{"compound": "zinc diarsenide", "space_group": "P43212", "system": "Hg atom occupying a Zn lattice site (Hg_{Zn}), 1/16 substitution", "method": "DFT-PBEsol", "substitution energy [eV]": 0.7}
{"compound": "Ba3ScPb2O9", "space_group": "P-3m1", "system": "Cd substituting for Pb, 1 in 4", "method": "DFT (r2SCAN)", "substitution energy [eV]": 2.6}
{"compound": "rock-salt gallium(III) nitride", "space_group": "Fm-3m", "system": "Cr atom occupying a Ga lattice site (Cr_{Ga}), 1/27 substitution", "method": "r2SCAN+rVV10", "substitution energy [eV]": -1.2}
{"compound": "In3AgP2Te2", "space_group": "P-4m2", "system": "S atom occupying a P lattice site (S_{P}), 1/8 substitution", "method": "mBEEF", "substitution energy [eV]": 0.2}
{"compound": "delta′-niobium mononitride", "space_group": "P63/mmc", "system": "B atom occupying a N lattice site (B_{N}), 1/18 substitution", "method": "PET-MAD-S 1.6 (machine-learned potential)", "substitution energy [eV]": 1.5}
{"compound": "trititanium aluminide", "space_group": "P63/mmc", "system": "Re atom occupying an Al lattice site (Re_{Al}), 1/6 substitution", "method": "hybrid DFT (HSE06)", "remark": "doubtful: it includes the strain energy of another functional's geometry", "substitution energy [eV]": 1.5}
{"compound": "Pt3V", "space_group": "Pm-3m", "system": "Nb atom occupying a Pt lattice site (Nb_{Pt}), 1/24 substitution", "method": "hybrid DFT (HSE06)", "remark": "doubtful: the cell isn't fully relaxed", "substitution energy [eV]": -0.2}
{"compound": "Sn3Si5", "space_group": "P-4m2", "system": "Al atom occupying a Sn lattice site (Al_{Sn}) (site 2 of 2), 1/12 substitution", "method": "hybrid DFT (HSE06)", "remark": "doubtful: it includes the strain energy of another functional's geometry", "substitution energy [eV]": 0.3}
{"compound": "InZnRhSr", "space_group": "R3m", "system": "Au atom occupying a Rh lattice site (Au_{Rh}), 1/8 substitution", "method": "DFT-PBEsol", "substitution energy [eV]": -0.3}
{"compound": "Sn3Pb3S4Se2", "space_group": "P-1", "system": "Ga atom occupying a Sn lattice site (Ga_{Sn}) (next to 3 S and 3 Se), 1/9 substitution", "method": "rSCAN", "remark": "doubtful: it includes the strain energy of another functional's geometry", "substitution energy [eV]": 0.5}
{"compound": "In7GaP8", "space_group": "Cm", "system": "Ge substituting for P (site 5 of 8), 1 in 16", "method": "DFT-PBEsol", "substitution energy [eV]": 1.3}
{"compound": "MoWSe2Te2", "space_group": "P-3m1", "system": "Nb atom occupying a W lattice site (Nb_{W}), 1/6 substitution", "method": "rVV10", "substitution energy [eV]": -1.3}
{"compound": "kesterite copper zinc tin sulfide", "system": "Ga atom occupying a Cu lattice site (Ga_{Cu}) (site 1 of 2), 1/10 substitution", "method": "BEEF-vdW", "substitution energy [eV]": 0.7}
{"compound": "Al4C2SSe", "space_group": "I-4", "system": "Cl atom occupying a Se lattice site (Cl_{Se}), 1/8 substitution", "method": "vdW-DF3-opt2", "remark": "doubtful: it includes the strain energy of another functional's geometry", "substitution energy [eV]": 0.6}
{"compound": "In3Sr5", "space_group": "Fmmm", "system": "Sn atom occupying an In lattice site (Sn_{In}) (site 1 of 3), 1/12 substitution", "method": "DFT-PBEsol", "substitution energy [eV]": -0.8}
{"compound": "In4As3Sb", "space_group": "I-42m", "system": "Si atom occupying an As lattice site (Si_{As}) (site 2 of 2), 1/12 substitution", "method": "MACE-MPA-0 (machine-learned potential)", "substitution energy [eV]": 1.1}
{"compound": "Bi2Te3-type In2Te3", "space_group": "R-3m", "system": "Cd substituting for In, 1 in 14", "method": "r2SCAN+D3(BJ)", "substitution energy [eV]": 0.4}
{"compound": "In2S2Se", "space_group": "C2/c", "system": "Hg atom occupying an In lattice site (Hg_{In}), 1/12 substitution", "method": "DFT (LDA)", "remark": "doubtful: it includes the strain energy of another functional's geometry", "substitution energy [eV]": 2.1}
{"compound": "3C-silicon carbide", "system": "vanadium atom occupying a Si lattice site, 1/27 substitution", "method": "DFT-PBEsol", "substitution energy [eV]": 2.4}
{"compound": "LuLiC2O6", "space_group": "R-3", "system": "In atom occupying a Lu lattice site (In_{Lu}), 1/4 substitution", "method": "DFT-PBEsol", "substitution energy [eV]": 5.1}
{"compound": "Ba2Au4AgSi3", "space_group": "C222", "system": "Zn substituting for Si (5-fold site), 1 in 9", "method": "hybrid DFT (HSE06)", "substitution energy [eV]": -0.4}
{"compound": "cinnabar-type HgSe", "space_group": "P3221", "system": "B substituting for Hg, 1 in 12", "method": "hybrid DFT (HSE06)", "remark": "doubtful: it includes the strain energy of another functional's geometry", "substitution energy [eV]": 2.1}
{"compound": "Ba3SiO", "space_group": "Imma", "system": "P atom occupying an O lattice site (P_{O}), 1/6 substitution", "method": "optB86b-vdW", "remark": "doubtful: it includes the strain energy of another functional's geometry", "substitution energy [eV]": 4.9}
{"compound": "WBa2O3F4", "space_group": "Cc", "system": "P atom occupying an O lattice site (P_{O}) (site 2 of 3), 1/12 substitution", "method": "WC", "remark": "doubtful: it includes the strain energy of another functional's geometry", "substitution energy [eV]": 6.5}